Simulation summary

With DFT-PBEsol, we obtain for TiMoW4PtAl in Pm an incompressibility of 262 GPa.